gaseous RuO3, 10 Pa in 100 Pa N2
functional: unimolecular rate theory on PBE0-D3(BJ)
remark: the same calculation in ωB97M-V missed its lab check on main-group rates; the fastest channel needs a change of spin, so may be far slower
log10 of an upper bound on the total one-step unimolecular decomposition rate in s⁻¹ (100 °C): -39.8
log10 of an upper bound on the total one-step unimolecular decomposition rate in s⁻¹ (200 °C): -28.8
log10 of an upper bound on the total one-step unimolecular decomposition rate in s⁻¹ (300 °C): -21.7
log10 of an upper bound on the total one-step unimolecular decomposition rate in s⁻¹ (400 °C): -16.8

gaseous RhF4, 10 Pa in 100 Pa of N2
functional: unimolecular rate theory on r2SCAN-D4//PBE0-D3(BJ)
remark: the same calculation in ωB97M-V missed its lab check on main-group rates
log10 of an upper bound on the total one-step unimolecular decomposition rate in s⁻¹ (100 °C): -29.3
log10 of an upper bound on the total one-step unimolecular decomposition rate in s⁻¹ (200 °C): -20.1
log10 of an upper bound on the total one-step unimolecular decomposition rate in s⁻¹ (300 °C): -14.2
log10 of an upper bound on the total one-step unimolecular decomposition rate in s⁻¹ (400 °C): -10.2
temperature at which an upper bound on the total one-step unimolecular decomposition rate reaches 0.01 s⁻¹: 795 °C